DFT results

LDA run on Mg2ZrSiO6 (space group #146) (remark: doubtful) finished: orientationally averaged effective hole mass (harmonic average) = 2.501 m_e
LDA run on ZrSiO4 (space group #38) (remark: doubtful) finished: orientationally averaged effective hole mass (harmonic average) = 2.264 m_e
r2SCAN run on Sr2SnS4 (space group #40), -1% uniaxial strain along [100] (remark: doubtful) finished: orientationally averaged effective hole mass (harmonic average) = 1.725 m_e
PBE run on AlB3P4 (space group #215), +1.5% uniaxial strain along [111] finished: orientationally averaged effective hole mass (harmonic average) = 0.301 m_e